DFT results

compound, symmetry, functional, remark, result, experiment
Sc4NiAs, No. 11, r²SCAN, -, calculated density 4.44 g cm⁻³; decomposition energy (negative if stable) 16 meV/atom; cohesive energy Ec 4.64 eV/atom; electronic density of states at the Fermi level N(EF) 0.65 per eV per atom, -
Mn2P3, No. 54, r²SCAN, -, calculated density 5.15 g cm⁻³; decomposition energy (negative if stable) 162 meV/atom; cohesive energy Ec 3.65 eV/atom; electronic density of states at the Fermi level N(EF) 0.19 per eV per atom, -
KLaW2O8, I-4, HSE06, -, calculated bandgap energy 5.7 eV, -
K3RuO3, No. 63, r²SCAN, -, mean atomic volume 20 Å³/atom, -
PdSCl2, No. 2, HSE06, -, calculated bandgap energy 2.5 eV, -
Rb3CoS3, No. 12, r²SCAN, -, mean atomic volume 31 Å³/atom, -
Dy2InGe2, No. 127, r²SCAN, -, calculated density 8.63 g cm⁻³; decomposition energy (negative if stable) -1 meV/atom; electronic density of states at the Fermi level N(EF) 0.45 per eV per atom, -
Mn2Co4GeSi, No. 166, r²SCAN, -, E_form -0.4 eV/atom, -
CaAl2O4, No. 13, "the learned potential PET-MAD, at its own relaxed structure and not DFT's", -, MLFF-relaxed volume 10.85 Å³/atom; formation energy from geometry optimization with a machine learning interatomic potential alone -3.291 eV/atom; energy above hull after MLIP-only relaxation 30 meV/atom, -
TlNiCl3, No. 221, r2SCAN+rVV10, -, maximum atomic magnetic moment μ_max 1.51 μ_B; Js 0.00 T; min(E_non-FM) − EFM -234 meV per magnetic atom, -
MnCrF6, No. 10, r2SCAN+U, -, E_form -2.9 eV/atom, -
K4CrSe2Cl3, No. 156, r2SCAN+rVV10, the magnetic order is undecided, magnetic moment 0.3 μB per atom, -
GdCu2I4Br, I4/m, r²SCAN, -, maximum atomic magnetic moment μ_max 6.97 μ_B; Js 0.00 T; min(E_non-FM) − EFM -1 meV per magnetic atom, -
BaLu2O4, No. 11, HSE06, -, "calculated smallest direct band-gap energy Eg,dir 4.81 eV", -
Sr2Ca2Bi2O, I4/mmm, r²SCAN, -, calculated density 5.69 g cm⁻³; decomposition energy (negative if stable) -54 meV/atom; cohesive energy Ec 3.94 eV/atom, -
Cd(OH)2, No. 33, r2SCAN+D3, -, E_form -1.2 eV/atom, "Cd(OH)2 (P-3m1): formation enthalpy -560.7 kJ/mol (298 K, precipitate)"